Simulation summary

Formula	System	Functional	Remark	Result
CH2CH(CH2)O on the (211) surface of iridium	-	r2SCAN+rVV10//rev-vdW-DF2	the same calculation in rev-vdW-DF2 missed its lab check	formation energy (against CH4(g), H2O(g) and H2(g)) 2.21 eV
Al(CH3CH(CH2)CH3)2 on Al-terminated Al3Ti(110)	-	r2SCAN+rVV10//rev-vdW-DF2	the same calculation in rev-vdW-DF2 missed its lab check; some starts fell apart, so it may be short-lived	formation energy (against Al(s), CH4(g) and H2(g)) 4.66 eV
CCHCHC adsorbed on W(110)	-	optB88-vdW//rev-vdW-DF2	the same calculation in rev-vdW-DF2 missed its lab check	formation energy (against CH4(g) and H2(g)) 2.72 eV
CNH2 on the (110) surface of molybdenum	-	rev-vdW-DF2	this method missed its lab check	formation energy (against CH4(g), NH3(g) and H2(g)) 0.42 eV
Mo((CH3)3CN)2(NH) adsorbed on Mo/N-terminated β-Mo2N(001)	-	r2SCAN+rVV10//rev-vdW-DF2	the same calculation in rev-vdW-DF2 missed its lab check	formation energy (against Mo(s), CH4(g), NH3(g) and H2(g)) 3.22 eV
TaI on the Al-terminated (110) surface of Al3Ta	-	RPBE//rev-vdW-DF2	the same calculation in rev-vdW-DF2 missed its lab check	formation energy (against Ta(s), HI(g) and H2(g)) -0.07 eV
CH3NH adsorbed on Sc/Si-terminated ScSi(010) (axes c < a < b)	-	optB88-vdW//rev-vdW-DF2	the same calculation in rev-vdW-DF2 missed its lab check	formation energy (against CH4(g), NH3(g) and H2(g)) -0.44 eV
interstitial O near the interface of amorphous Al2O3 on amorphous InGa3Zn2O8	1.2 Å into the amorphous Al2O3 from interface 2, bonded to 1 Ga + 1 O + 1 Zn at charge +2, bonded to 2 Al + 1 Zn at charge -2, Fermi level at the VBM of amorphous InGa3Zn2O8, against O2 molecules	r²SCAN	one site in one model; includes a wider rearrangement of the stack; not converged with the cell's size; not checked against measurements	formation energy (charge -2) 2.96 eV